Calculations on rhombohedral Rb4YbI6 (space group R-3c) with r²SCAN+rVV10 yield a mean Bader charge on rubidium atoms of 0.83 e, a mean Bader charge on ytterbium atoms of 1.47 e and a mean Bader charge on iodine atoms of -0.80 e.

Calculations on tetragonal MgIr4 (space group I4/m) with r2SCAN yield a mean Bader charge on magnesium atoms of 1.64 e and a mean Bader charge on iridium atoms of -0.41 e.

Calculations on trigonal LiAg5Br6 (space group P3m1) with r²SCAN+rVV10 yield a mean Bader charge on lithium atoms of 0.91 e, a mean Bader charge on silver atoms of 0.44 e and a mean Bader charge on bromine atoms of -0.52 e.

With r2SCAN, we obtain for cubic CrPSe (space group P213) a mean Bader charge on chromium atoms of 1.17 e, a mean Bader charge on phosphorus atoms of -0.53 e and a mean Bader charge on selenium atoms of -0.64 e.

Calculations on orthorhombic YInTe3 (space group Ama2) with r²SCAN+rVV10 yield a mean Bader charge on yttrium atoms of 1.87 e, a mean Bader charge on indium atoms of 0.81 e and a mean Bader charge on tellurium atoms of -0.90 e.

Calculations on hexagonal SrRh6As4 (space group P-6m2) with r2SCAN yield a mean Bader charge on strontium atoms of 1.36 e, a mean Bader charge on rhodium atoms of -0.18 e and a mean Bader charge on arsenic atoms of -0.07 e.

With r²SCAN+rVV10, we obtain for La4As3 (space group R-3m) a mean Bader charge on lanthanum atoms of 1.31 e and a mean Bader charge on arsenic atoms of -1.75 e.

Calculations on BaPtO3 (space group C2/m) with r2SCAN yield a mean Bader charge on barium atoms of 1.64 e, a mean Bader charge on platinum atoms of 1.44 e and a mean Bader charge on oxygen atoms of -1.03 e.

Calculations on RbLiPbI4 (space group P21/m) with r²SCAN+rVV10 yield a mean Bader charge on rubidium atoms of 0.84 e, a mean Bader charge on lithium atoms of 0.88 e, a mean Bader charge on lead atoms of 1.06 e and a mean Bader charge on iodine atoms of -0.70 e.

With r²SCAN+rVV10, we obtain for monoclinic SiAs a mean Bader charge on silicon atoms of 0.83 e and a mean Bader charge on arsenic atoms of -0.83 e.

With r2SCAN, we obtain for monoclinic SrZnC (space group C2/m) a mean Bader charge on strontium atoms of 1.47 e, a mean Bader charge on zinc atoms of -0.61 e and a mean Bader charge on carbon atoms of -0.86 e.

Calculations on monoclinic (SBr3)(AsF6) (space group P21/c) with r²SCAN+rVV10 yield a mean Bader charge on arsenic atoms of 3.26 e, a mean Bader charge on sulfur atoms of 0.50 e, a mean Bader charge on bromine atoms of 0.15 e and a mean Bader charge on fluorine atoms of -0.70 e.